DFT results

## Pb₃Zn₂S₅(010) surface (C2/m), 6.1 Å film
HSEsol+SOC results
remark: doubtful: it includes the strain energy of another functional's geometry
surface energy γ: 0.42 J/m2

## VCdI4, neutral V-on-I antisite (next to 1 Cd and 2 V) in a sheet, 36-atom cell
HSEsol results
remark: doubtful
ionization potential: 5.43 eV

## K₂NaZnF₆ (I4/m), zinc-site cadmium (Cd_Zn), 1 in 4
DFT-r2SCAN results
energy of substitution: 1.13 eV

## Nb₄VGa₃(101) surface (I4/mcm), 6.7 Å film
DFT-r2SCAN results
theoretical band-gap energy: 0.00 eV

## Al₄NPAs₂ (Pmm2)
DFT-r2SCAN results
near-Fermi-level density of states (DOS, window half-width ≈ 0.4 eV): 0.026 states/eV per atom

## Y₄GeBiTe₂ (P2/m)
DFT-PBEsol results
bulk modulus B0: 65 GPa

## potassium hexafluoroiridate(V), thin (112̄0)-oriented layer, about 8 Å thick (on the ordered crystal's own axes), with Cl for the outermost F
DFT-HSE06 results
ionization potential: 8.13 eV

## Zr2V3Pt (P63/mmc), neutral V-on-Zr antisite, 36-atom cell
DFT-HSE06 results
near-Fermi-level density of states (DOS, window half-width ≈ 0.4 eV): 0.614 states/eV per atom

## TaVO₅ (Pnma), tantalum-site rhenium (Re_Ta), 1 in 4
DFT-r2SCAN results
a: 11.85 Å
lattice parameter b: 5.521 Å
c lattice constant: 6.928 Å
average nearest-neighbor distance at the 6-coordinate dopant site: 1.916 Å
relative change in volume per atom: -1.530 %

## Ti2C (Fd-3m)
r2SCAN+SOC results
near-Fermi-level density of states (DOS, window half-width ≈ 0.4 eV): 0.489 states/eV per atom

## KAs₄O₆Br (P6/mmm), neutral interstitial helium atom (Heᵢ), 36-atom cell
DD-RSH-CAM results
theoretical largest eigenvalue gap in the neighborhood of the Fermi level: 5.681 eV
theoretical electronic gap between occupied and empty levels: 5.681 eV

## W₂Mo₃Se₁₀, molybdenum-site tantalum (Ta_Mo) (site 3 of 3) in a sheet, 16.7% Ta
DFT-HSE06 results
E_vac − EF: 5.63 eV

## Hf₆In₂S (Fm3̄m)
vdW-DF2 results
theoretical electronic gap between occupied and empty levels: 0.094 eV

## HfZr₂N (C2/m)
DFT-PBEsol results
mean atomic volume: 17.6 Å3/atom

## Li2MnTeO6 (R3), Nb substituting for Te, 1 in 4
SCAN+rVV10 results
theoretical largest eigenvalue gap in the neighborhood of the Fermi level: 1.577 eV
theoretical electronic gap between occupied and empty levels: 0.000 eV

## Zn₄SSe₃ (Cm)
SevenNet-l3i5 (machine-learned potential) results
mean atomic volume: 22.8 Å3/atom

## Ir₈Rh(100) surface (I4/mmm), 4.1 Å film
HISS results
remark: doubtful: it includes the strain energy of another functional's geometry
surface energy γ: 3.35 J/m2

## FrPbCO3F (P-6m2), neutral Fr vacancy, 28-atom cell
DFT-r2SCAN results
net spin magnetization integrated over the cell: 1 Bohr magnetons
maximum site-projected spin moment: 0.110 Bohr magnetons

## NaBaAgSnSe₄(100) surface (I4̄), 14.8 Å film
mBEEF results
CBM depth below vacuum: 4.21 eV

## Sc5Ge2Te2 (Cmce), As substituting for Ge, 1 in 8
r2SCAN+SOC results
remark: doubtful: it includes the strain energy of another functional's geometry
energy of substitution: -0.73 eV

## YScCu (P4/nmm), neutral Y-on-Sc antisite, 24-atom cell, from the pure elements
r2SCAN+SOC results
remark: doubtful: it includes the strain energy of another functional's geometry
formation energy E_f: 0.37 eV

## Ca2Bi2Se5 (P-3m1), As substituting for Se (next to 3 Bi), 5% As
rVV10 results
remark: doubtful: the moment doesn't fit the electron count, so bands are partly filled on this k-mesh
theoretical largest eigenvalue gap in the neighborhood of the Fermi level: 0.489 eV
theoretical electronic gap between occupied and empty levels: 0.000 eV

## SrVSi2O7 (Cmcm), N substituting for O (site 4 of 4), 1 in 28
DFT-r2SCAN results
net spin magnetization integrated over the cell: 3 Bohr magnetons
maximum site-projected spin moment: 0.782 Bohr magnetons

## K2NiF6 (Fm-3m), (110) surface, 8.6 Å film
r2SCAN+rVV10 results
ionization potential: 8.57 eV